Computed values

CeCs2I3Br3 (P1) | HSE06 (remark: doubtful: this method may have relaxed the cell to another structure than the given one) | E_mix (ref. Cs2CeBr6 and Cs2CeI6, both P-3m1) 1.787 meV per atom